Computed values

Q: What does DFT (r2SCAN) give for Co substituting for Ru at the coincidence interface of RuAl(110) with Ti-terminated TiN(111) (one solute atom per 1.64 nm², matched at 13:21 surface cells, rotated by 11.3°, TiN strained by 1.7% and -1.2%) (remark: not checked against measurements; an idealized interface, with no sites tried inside the TiN; the conductor would break within itself first)?
A: The free-surface segregation energy from a substitutional site in bulk RuAl (negative if bound), solute on the RuAl fracture surface is -0.30 eV.